Calculated properties

Mg3Cd4HgTe8 (Pm)
functional: DFT (LDA)
effective mass of electrons: 0.08 m0

defect chalcopyrite HgGa2Se4 (I-4), -0.75% axial strain in the [001] direction
functional: DFT-PBE
effective mass of electrons: 0.11 m0

wurtzite CdSe (P6_3mc), 2 GPa
functional: DFT (LDA)
effective mass of electrons: 0.05 m0
expt.: CdSe (P63mc) at ambient pressure: electron mass = 0.13 m_e (at Γ)

W2Se3Te (P3m1)
functional: rev-vdW-DF2
effective mass of electrons: 0.48 m0